{"compound": "gaseous GaMeF⁺", "system": "singlet, cation of: fluoro(methyl)gallium", "method": "ωB97X-D3(BJ)", "Ga-C distance [Å]": 1.905, "Ga-F distance [Å]": 1.681, "C-Ga-F angle [degrees]": 180}
{"compound": "product adduct in the gas-phase ligand-exchange reaction of Ga(CH3)3 with AlH(CH3)2 to give GaH(CH3)2 and Al(CH3)3", "system": "singlet", "method": "ωB97X-D3(BJ)", "Ga-C distance (bond that the reaction breaks) [Å]": 3.82, "Ga-C Mayer bond order (bond that the reaction breaks)": 0.00, "Al-H distance (bond that the reaction breaks) [Å]": 1.74, "Al-H Mayer bond order (bond that the reaction breaks)": 0.46, "Ga-H distance (bond that the reaction forms) [Å]": 1.73, "Ga-H Mayer bond order (bond that the reaction forms)": 0.45}
{"compound": "gaseous GaMe2(NMe2)", "method": "PBE0-D3(BJ)", "Ga-C distance (centre to ligand) [Å]": 1.956, "Ga-N distance (centre to ligand) [Å]": 1.824, "intrinsic atomic orbital charge on the central Ga [e]": 0.90, "Bader charge on the central Ga [e]": 1.40}
{"compound": "the gas-phase ligand exchange Ga(CH3)3 + Al(CH3)2Cl → Ga(CH3)2Cl + Al(CH3)3", "method": "ωB97X-D3(BJ)", "Ga-C distance (reacting bond in the first reactant) [Å]": 1.97, "Ga-C Mayer bond order (reacting bond in the first reactant)": 1.03, "Hirshfeld charge on the Ga in the first reactant [e]": 0.52, "Al-Cl distance (reacting bond in the second reactant) [Å]": 2.11, "Al-Cl Mayer bond order (reacting bond in the second reactant)": 1.14, "Hirshfeld charge on the Al in the second reactant [e]": 0.58}
{"compound": "intermediate minimum on the potential energy surface for the gas-phase ligand exchange Ga(C2H5)3 + BH3 → GaH(C2H5)2 + BH2CH2CH3", "system": "singlet, with both the old and the new bonds", "method": "ωB97X-D3(BJ)", "Ga-C distance (bond that the reaction breaks) [Å]": 2.31, "Ga-C Mayer bond order (bond that the reaction breaks)": 0.30, "B-H distance (bond that the reaction breaks) [Å]": 1.30, "B-H Mayer bond order (bond that the reaction breaks)": 0.48, "Ga-H distance (bond that the reaction forms) [Å]": 1.74, "Ga-H Mayer bond order (bond that the reaction forms)": 0.46}
{"compound": "gaseous [GaEt]2", "method": "PBE0-D3(BJ)", "Ga-C distance (centre to ligand) [Å]": 2.009, "intrinsic atomic orbital charge on the central Ga [e]": 0.29, "Bader charge on the central Ga [e]": 0.44, "distance between the two central atoms [Å]": 2.606}
{"compound": "gaseous GaMe3(OMe2)", "method": "PBE0-D3(BJ)", "Ga-C distance (centre to ligand) [Å]": 1.976, "Ga-O distance (centre to ligand) [Å]": 2.229, "intrinsic atomic orbital charge on the central Ga [e]": 0.87, "Bader charge on the central Ga [e]": 1.39}
{"compound": "reactant adduct in the vapor-phase protolysis step Ga(CH3)3 + CH3OH → Ga(CH3O)(CH3)2 + CH4", "system": "singlet", "method": "ωB97X-D3(BJ)", "Ga-C distance (bond that the reaction breaks) [Å]": 1.99, "Ga-C Mayer bond order (bond that the reaction breaks)": 1.02, "H-O distance (bond that the reaction breaks) [Å]": 0.97, "H-O Mayer bond order (bond that the reaction breaks)": 0.95, "Ga-O distance (bond that the reaction forms) [Å]": 2.20, "Ga-O Mayer bond order (bond that the reaction forms)": 0.26}
{"compound": "gaseous GaMe2(OiPr)", "method": "PBE0-D3(BJ)", "Ga-C distance (centre to ligand) [Å]": 1.953, "Ga-O distance (centre to ligand) [Å]": 1.792, "intrinsic atomic orbital charge on the central Ga [e]": 1.03, "Bader charge on the central Ga [e]": 1.47}
{"compound": "gaseous GaMe(NCO)⁺", "system": "singlet, cation of: (isocyanato)(methyl)gallium", "method": "ωB97X-D3(BJ)", "Ga-C distance (center to ligand) [Å]": 1.899, "Ga-N distance [Å]": 1.718, "C-Ga-N angle [degrees]": 180}
{"compound": "gaseous Ga(CF3)2", "system": "name: bis(trifluoromethyl)gallium", "method": "ωB97X-D3(BJ)", "Ga-C distance (center to ligand) [Å]": 2.067, "C-Ga-C angle [degrees]": 112}
{"compound": "the product complex of the gas-phase ligand exchange Ga(CH3)3 + AlH3 → GaH(CH3)2 + AlH2(CH3)", "system": "singlet", "method": "ωB97X-D3(BJ)", "Ga-C distance (bond that the reaction breaks) [Å]": 3.90, "Ga-C Mayer bond order (bond that the reaction breaks)": 0.00, "Al-H distance (bond that the reaction breaks) [Å]": 1.74, "Al-H Mayer bond order (bond that the reaction breaks)": 0.50, "Ga-H distance (bond that the reaction forms) [Å]": 1.76, "Ga-H Mayer bond order (bond that the reaction forms)": 0.43}